Calculated properties

Q: What does HSE06 ΔSCF on r²SCAN geometries give for a Mg dopant on a Zn site next to an Al dopant on a Ga site (MgZn–AlGa) in ZnGaInO$_{4}$ (P2/m, No. 10) (Ga and Zn ordered in rows, charge 0, atom: Mg with 5 O at 1.97 to 2.20 Å, part of the defect) (remark: such values missed their lab check, which had only other elements; the frozen core may make Mg's shifts 10 to 20% too large)?
A: The Mg 2p BE shift referenced to the magnesium-on-zinc defect with charge 0 is 0.02 eV.

Q: What does r²SCAN ΔSCF give for C on Si's site next to Mg on Si's site in β-Si3N4 (P63/m) (charge -2, atom: Mg with 4 N at 1.94 to 2.02 Å, part of the defect) (remark: such values missed their lab check, which had only other elements; the frozen core may make Mg's shifts 10 to 20% too large)?
A: The Mg 2p BE shift referenced to the magnesium-on-silicon defect with charge -2 is 0.58 eV, the initial-state term of ΔE$_{B}$(Mg 2p) (reference: Mg on the Si site, defect charge -2) is 0.54 eV and the core-hole screening contribution to the Mg 2p binding-energy shift with respect to substitutional Mg_Si with charge -2 is 0.04 eV.